First-principles data

| compound | symmetry | system | functional | remark | result |
|---|---|---|---|---|---|
| the reaction Mo(CH2CHCH2)(Cp)* → Mo(Cp)* + CH2CHCH2* on Mo(111) | - | - | rev-vdW-DF2 | the barrier may be too low, as DFT didn't follow the whole path | molybdenum-carbon distance in the activated complex (bond being broken) 2.95 Å; absolute value of the transition-state imaginary frequency, frozen slab 60 cm⁻¹; net adsorbate charge at the transition state from Bader analysis -1.61 e; zero-point vibrational energy correction to the forward reaction barrier -0.12 eV |
| the aqueous cleavage of the Si-Si bond of SiH2(SiH3)-SiH3 (a cluster model of silicon) by acid hydrolysis with H3O⁺ | - | 3 further explicit waters, etchant at 1 mol/L, direct path with no adduct | DLPNO-CCSD(T)/CBS//B3LYP-D4 plus ωB97M-V/SMD solvation | this method missed its lab check; the change with temperature is unreliable; probably too high, as the hydronium must stay beside the bond | lg(k/s⁻¹) per bond from Eyring theory at 80 °C and c(etchant) = 1 mol/L -17.3; lg(k/s⁻¹) per bond from Eyring theory at 160 °C and c(etchant) = 1 mol/L -13.5 |
| otherwise H-covered 4H-SiC(11-20) | - | reaction SiH3* → SiH2* + H* (decomposition of an adsorbed fragment; the group's H moves to a surface C atom that is bonded to its site) at two bonded surface atoms (Si-SiH3 and bare C), 1.07 nm² cell | r²SCAN+rVV10 | - | r(H-C), bond formed, in the product geometry 1.10 Å |
| isolated neutral Ar–Ba atom pair | - | lowest-energy electronic state found | scalar-relativistic r²SCAN | - | HOMO eigenvalue at an interatomic distance of 0.25 Å -4.43 eV; HOMO eigenvalue at an interatomic distance of 0.3 Å -4.29 eV; HOMO eigenvalue at an interatomic distance of 0.35 Å -4.02 eV; HOMO eigenvalue at an interatomic distance of 0.4 Å -3.88 eV; HOMO eigenvalue at an interatomic distance of 0.45 Å -4.64 eV; HOMO eigenvalue at an interatomic distance of 0.5 Å -4.80 eV |
| the gas-phase dissociative ionization e⁻ + IrI(CO)3 → IrI(CO)2 + CO⁺ + 2 e⁻ | - | - | r²SCAN-D4//ωB97X-D3(BJ) | not checked against measurements | 0 K thermochemical threshold energy 15.53 eV |
| diamond cubic Si | Fd-3m | Al on Si's site next to interstitial Fe, in its lowest form at each charge | HSE06 | - | lowest eigenvalue of the elastic dipole tensor in charge state +1, with the Fermi level at the VBM (positive for lattice expansion) 5.4 eV; middle eigenvalue of the elastic dipole tensor, charge state +1, EF at the valence band maximum (positive for lattice expansion) 6.4 eV; most positive principal value of the elastic dipole tensor for charge state +1, Fermi level pinned at the VBM (positive for an expansive defect) 9.1 eV |
| gas-phase reaction BMe2(NHMe) → BMe2 + NHMe | - | - | a collision-limit estimate on ωB97M(2)//PBE0-D3(BJ) | not checked against measurements | log10 of the upper limit to the high-pressure-limit rate constant (s⁻¹) at 200 °C -41.0; log10 of the upper limit to the high-pressure-limit rate constant (s⁻¹) at 300 °C -30.4; log10 of the upper limit to the high-pressure-limit rate constant (s⁻¹) at 400 °C -22.9 |
| F atom loss from gas-phase PbOF2⁻ to give PbOF⁻ | - | - | ωB97M-V//ωB97X-D3(BJ) | not checked against measurements | ΔE_diss(0 K) 3.58 eV |
| a-InGaZnO4 (low density, 5.24 g/cc) | - | Zn atom (bonded to 5 O at 1.93 to 2.39 Å), no defects, quench #2 | r²SCAN with semicore states | such values missed their lab check; a learned potential made the glass | ⁶⁷Zn NQCC (C_Q) -24.0 MHz |
| isolated neutral Sn–Au atom pair | - | zero of energy at infinitely separated atoms, lowest electronic state obtained | scalar-relativistic MP2 | not checked against measurements | interatomic potential energy U(r) at r = 0.9 Å 513.1 eV; interatomic potential energy U(r) at r = 1 Å 326.4 eV; interatomic potential energy U(r) at r = 1.1 Å 210.7 eV; interatomic potential energy U(r) at r = 1.2 Å 137.0 eV; interatomic potential energy U(r) at r = 1.3 Å 87.81 eV; interatomic potential energy U(r) at r = 1.4 Å 55.96 eV |
| osmium | P63/mmc, hexagonal | Ir solute atom at an Os lattice site near the I2 SF on (0001) | r²SCAN | - | net atomic charge of Ir from Bader analysis, site nearest the fault plane -0.33 e; nearest-neighbour distance of Ir at the site closest to the fault plane 2.688 Å; iridium Bader net charge away from the fault (bulk-like site) -0.33 e; dNN(Ir) far from the fault 2.684 Å; relaxation volume at a bulk-like site far from the fault plane 0.2 Å³ |
| Rh2Si-terminated MnP-type RhSi(101) / 7.7 O atoms per nm² / Rh2Si-terminated MnP-type RhSi(101) junction | - | listed bottom first, close-packed rows parallel across the junction, the two leads twinned | r²SCAN + Landauer transport | this method missed its lab check on sharp joins of pure metals; an idealized interface; may not be converged; sensitive to the cell, as the crystal has few channels; a lower structure may exist | area-normalized resistance 13.8 fΩ m²; ⟨R⟩, average electron reflection probability 71.4 %; Landauer–Büttiker conductance per unit area 0.05192 ×10¹⁵ S/m² |
| reaction Pt(CH3)2(Cp)* → Pt(CH3)(Cp)* + CH3* on Si-terminated PtSi(011) (axes b < a < c) | - | - | harmonic transition-state theory on r²SCAN+rVV10//rev-vdW-DF2 | the same calculation in rev-vdW-DF2 missed its lab check on barriers; the barrier may be far too high, as the path may not begin at the reactant's lowest pose | 200 °C forward rate constant, log10(k/s⁻¹) 5.5; 300 °C forward rate constant, log10(k/s⁻¹) 6.9; 400 °C forward rate constant, log10(k/s⁻¹) 7.9 |
| a-In–Ga–Zn–O with cation ratio In:Ga:Zn = 2:2:1 | - | In atom (bonded to 6 O at 2.10 to 2.55 Å), no defects, quench #7 | r²SCAN with semicore states | such values missed their lab check, which had only other elements; a learned potential made the glass; the sign means little, as η is near 1 | C_Q(¹¹⁵In) -163 MHz |
| hydroxylated α-Al2O3(0001), with 15.3 bridging OH per nm² | - | C atom (in C2H6AlO3; bonded to 3 H and O) of the adsorbed product of the step O-AlMe2* + O3 → O-AlMe(OOOMe)* (earlier: AlMe3 monomer binds at O-H and loses Me as CH4), coverage 0.73 per nm² | r²SCAN ΔSCF on r²SCAN+rVV10 geometries | not checked against measurements; the product may have lower forms | C 1s photoelectron binding-energy shift ΔEb, taking C bonded to 3 H and Al in gaseous (CH3)3Al as zero 1.28 eV; ΔBE_initial(C 1s) vs. C bonded to 3 H and Al in AlMe3(g) 1.70 eV; final-state (screening) part of the C 1s shift (relative to C bonded to 3 H and Al in gaseous AlMe3) -0.42 eV |
| unsupported (001) nanosheet comprising 12 cationic layers of orthorhombic Pca21-ZrO2 | - | 2 adsorbed H2O per face in a 27 Å² cell, negative face given 1 H⁺ taken from the positive face, polar direction c | r²SCAN+rVV10 | not checked against measurements | effective coordination number in cation layer 1, counted from the positively polarized surface 6.7; effective coordination number in cation layer 2, counted from the positively polarized surface 6.8; effective coordination number in cation layer 3, counted from the positively polarized surface 6.8; effective coordination number in cation layer 4, counted from the positively polarized surface 6.8; effective coordination number in cation layer 5, counted from the positively polarized surface 6.8; effective coordination number in cation layer 6, counted from the positively polarized surface 6.8 |
| rutile-type TiO2 with 2 substitutional Sc on the Ti sublattice and 1 vacancy on the O sublattice per 8-formula-unit cell | - | (101) film strained to lattice-match IrO2, minimum-energy configuration among those sampled, P1 space group, ideal rutile coordinate system | LDA | not checked against measurements; undoped rutile TiO2 comes out much too soft; includes local shifts around the defects | average Ti polar off-centering along a 0.044 Å; average b-axis polar displacement of titanium atoms 0.042 Å; average polar shift of Ti in the c direction 0.000 Å; P_ion (formal charges) 6.0 μC/cm2 |
| the aqueous cleavage of the Si-N bond of Si(NHSiH3)3-NH2 (a cluster model of silicon nitride) by water (helped by acetic acid) | - | 3 further explicit waters, etchant at 1 mol/L, associative path | PBE0-D3(BJ)/SMD//B3LYP-D4 | this method missed its lab check | G(reactant complex) − G(separated reactants) at 25 °C -12.0 kJ/mol; Gibbs free energy of the first transition state (Si-O bond formation) relative to the separated reactants at 25 °C 39.5 kJ/mol; Gibbs free energy at 25 °C of adduct intermediate Int1 referenced to the infinitely separated reactants 16.9 kJ/mol; second-intermediate free energy referenced to the free reactants (adduct, 25 °C) 12.3 kJ/mol; ΔG of the product complex vs. separated reactants (25 °C) -59.6 kJ/mol |
| the reaction CCHCHCHCCC* → CCHCHCHC* + C2* on Al/Ni-terminated NiAl(110) | - | - | RPBE//rev-vdW-DF2 | - | energy barrier for the surface reaction from the adsorbed initial state 1.15 eV |
| gas-phase bond fission of RuHF2 yielding RuHF + F | - | - | CCSD(T)//ωB97X-D3(BJ) | not checked against measurements; a ground state's spin is unsure | energy required to break the bond at T = 0 K 4.79 eV |
| clean tungsten (110) surface | - | bis(ethylcyclopentadienyl)ruthenium adsorbed on a full inhibitor layer of butanal (bound by butanal → C4H7O* + ½ H2; 4.0 per nm²), 1.48 nm² supercell | r²SCAN+rVV10 | - | minimum molecule–inhibitor H–H distance 2.00 Å; vertical distance of the precursor's Ru above the undisturbed layer's highest heavy atom 2.8 Å; sum of the Bader net atomic charges over the adsorbed molecule 0.01 e |
| •N≡Si2Ga center near the Si3N4 interface with polar GaN surfaces | - | 1.3 Å into the amorphous Si3N4 from interface 1, the Ga face, (0001), of GaN against Si3N4, total charge 0, reaction: N• + H2 → N-H + H | r²SCAN | one path at one site in one model; the start was held apart, and is no minimum; the H2 is bound to the site; the released atom ends up bonded, not free; not checked against measurements | energy of reaction (final minus initial state) -0.43 eV |
| electron-induced heterolytic cleavage MoClI → MoI⁺ + Cl⁻ in the gas phase | - | - | ωB97M-V//ωB97X-D3(BJ) | not checked against measurements | 0 K thermochemical threshold energy 8.10 eV |
| dissociative electron ionisation of isolated Co(NO) (products: Co, NO⁺, 2 e⁻) | - | - | PBE0-D3(BJ)//ωB97X-D3(BJ) | not checked against measurements; the double hybrid and the other functionals disagree; a ground state's spin is unsure; lacks the spin-orbit correction | 0 K thermochemical threshold energy 10.88 eV |
| wurtzite GaN with Gd on 8.33% of the cation sites | - | (0001) film at -2% biaxial strain, one quasi-random Ga44Gd4N48 cell | LDA | the same calculation in HSE06 missed its lab check; 4f levels left out | calculated bandgap (counting any defect levels) 2.14 eV |
| bare Pt(111) | - | one impact of a neutral 4 eV Xe atom, incident at 45° from the normal, on a line that passes 1.08 Å from Pt at the top and 1.87 Å from Pt at the top, slab at 0 K, at the moment of the greatest force on the projectile | RPBE on r²SCAN geometries | not checked against measurements; one trajectory, not a mean | potential energy U, with U = 0 for the slab at rest and the projectile infinitely far away 2.38 eV |
| silicon dangling bond with back bonds to two oxygen atoms and one silicon atom near the interface of SiO2 with Si0.75Ge0.25(110) strained to match the silicon lattice | - | 1.4 Å into the amorphous SiO2 from interface 1, total charge 0, reaction: Si• + H2 → Si-H + H | r²SCAN | one path at one site in one model; the released atom ends up bonded, not free; only H's modes are counted; the same calculation in HSE06 missed its lab check | ZPE(TS) − ZPE(initial state), H isotope -0.109 eV; ZPE correction to Ea,fwd with D in place of H -0.077 eV; zero-point shift of the backward barrier, protium -0.131 eV; ZPE(transition state) − ZPE(final state) for deuterium -0.093 eV; ZPE(final state) − ZPE(initial state), H isotope 0.022 eV; zero-point energy contribution to ΔE of reaction, with deuterium 0.016 eV |
| Si(001)-(2×1) with all other surface sites capped by H | - | reaction SiCl4(g) → SiCl3* + Cl* (dissociative adsorption) at neighbouring atoms of two dimers in one row (bare Ge and bare Ge), 2.36 nm² surface cell | HSE06-D3(BJ)//r²SCAN+rVV10 | r2SCAN+rVV10 missed its lab check on barriers; a barrierless path may exist | transition-state energy relative to the adsorbed state 0.36 eV; ETS − E(separated reactants) -0.14 eV; reverse barrier 2.13 eV; maximum uphill energy along the reaction pathway, from any state to any later one 0.36 eV |
| baddeleyite-type hafnium dioxide | - | F_O–V_Hf pair, minimum-energy configuration at every charge state | HSE06 | not checked against measurements | relaxation volume for q = -3, EF at the VBM 7.5 Å³; V_rel (q = -3, EF = CBM) 7.4 Å³; formation energy shift per percent of tensile biaxial (001) strain, q = -3, at EF = EV -192 meV/%; first derivative of the defect formation energy with respect to tensile strain, [100] uniaxial stress, q = -3, Fermi level pinned at the top of the valence band -158 meV/% |
| interstitial O in amorphous In-Ga-Zn oxide (In:Ga:Zn = 3:2:1) | - | at a site where it rests at charge 0 as a peroxide ion, with O bonded to Ga at 1.93 Å, In at 2.28 Å, and O bonded to In at 2.25 Å | DD-PBE0 | a learned potential made the glass; not checked against measurements, and a related check on crystals missed; one site in one model; includes a lasting rearrangement of the glass | (0/2−) CTL below the CBM 1.12 eV; (0/2−) CTL above the VBM 2.24 eV |
| SiMe4 adsorbed on bare Cu(111) | - | 1.14 intact molecules per nm² | r²SCAN+rVV10 | this method missed its lab check | adsorption energy (negative if bound) -0.47 eV |
| gaseous CoBr(CO)3⁺ | - | doublet, cation of: bromotricarbonylcobalt | PBE0-D3(BJ)//ωB97X-D3(BJ) | a ground state's spin is unsure | relative electronic energy of the quartet state (doublet = 0) 0.03 eV |